Calculated properties

| Crystal | Case | Functional | Remark | Boron-11 hyperfine tensor eigenvalue closest to zero [MHz] | Intermediate-magnitude principal value of the ¹¹B hyperfine tensor [MHz] | Largest-magnitude principal value of the ¹¹B hyperfine tensor [MHz] | Core contribution to A_iso(¹¹B) [MHz] |
|---|---|---|---|---|---|---|---|
| hexagonal boron nitride | defect pair of Be incorporated on the B sublattice and Be incorporated on the B sublattice, at the measured lattice, charge -1, spin 1/2, about C2 symmetry, nucleus: B with 3 N at 1.42 to 1.45 Å, 3.13 Å from the atom with the most spin | HSE06 | in a test radical the isotropic part was over 25% off the all-electron value | 0.06 | -0.58 | -1.74 | -0.40 |
| hafnon (hafnium silicate) | defect pair of B incorporated on the Si sublattice and N incorporated on the O sublattice, charge -1, spin 1/2, about Cs symmetry, nucleus: B with 3 O at 1.50 to 1.51 Å and 1 N at 1.55 Å, part of the defect, 1.55 Å from the atom with the most spin | HSE06 | in a test radical the isotropic part was over 25% off the all-electron value | -16.6 | -24.6 | -26.5 | 1.90 |
| low quartz (silica) | defect pair of B incorporated on the Si sublattice and interstitial Na, charge -1, spin 1/2, about C1 symmetry, nucleus: B with 4 O at 1.44 to 1.51 Å, part of the defect, 5.3 Å from the atom with the most spin | HSE06 | this charge is never the stable one; in a test radical the isotropic part was over 25% off the all-electron value | -0.06 | -0.13 | 0.34 | 0.01 |